DFT results

crystal; space group; system; functional; computed gap between the highest occupied and lowest unoccupied levels [eV]
Cd8Se5Te3; P3m1; neutral Cd vacancy (V_Cd) (site 2 of 8), supercell size: 48 atoms; WC; 0.000
AgCuHgGeS4; I-4; Ni-for-Cu substitution (Ni_Cu), 1 out of 4; DFT-LDA; 0.000